Simulation summary

[ωB97M-V//r2SCAN+rVV10] ZnEt2 adsorbed on a free monolayer of h-BN, coverage 0.74 per nm², intact (remark: not checked against measurements): adsorbate binding energy Eb (more negative = stronger binding) = -0.55 eV
[r2SCAN+rVV10] aniline adsorbed on α-quartz SiO2(0001) with 9.7 geminal silanols per nm², molecular adsorption, coverage 0.70 nm⁻² (remark: this method missed its lab check): adsorbate binding energy Eb (more negative = stronger binding) = -0.67 eV
[optB88-vdW//rev-vdW-DF2] adsorbed C2H4 on Cu(111) (remark: the same calculation in rev-vdW-DF2 missed its lab check): adsorption energy ΔE_ads (exothermic negative) = -0.43 eV, ΔE_form (ref. CH4(g) and H2(g)) = 1.89 eV
[r2SCAN+rVV10] 1,3-dimethylimidazol-2-ylidene adsorbed on Si(100)-(2×1), with one OH and one H on each dimer, and every OH on the same side of the row, molecular adsorption, coverage 0.85 nm⁻² (remark: not checked against measurements; at best metastable, as a reacted form is lower in r2SCAN+rVV10): adsorbate binding energy Eb (more negative = stronger binding) = -1.00 eV